WGe2 in I4/mmm, [110] axis strained uniaxially by -1% by r2SCAN => N(E) within ~0.2 eV of EF 0.217 states/eV per atom, average band velocity magnitude at EF 4.687 10⁵ m/s, E_strained − E_unstrained 1.954 meV/atom, stress along the uniaxial loading direction (positive for tension) -4.106 GPa
Hf4GaGe in I422 by SevenNet-0 (machine-learned potential) => V/N 19.7 Å^3/atom